Calculated properties

DFT (r2SCAN) run on orthorhombic BCuSSe (I2_12_12_1) (remark: doubtful: two programs disagree under PBEsol) finished: electron band mass = 0.42 m_0
hybrid DFT (HSE06) run on tetragonal BF4In (I-42m) finished: calculated minimum direct band gap = 5.639 eV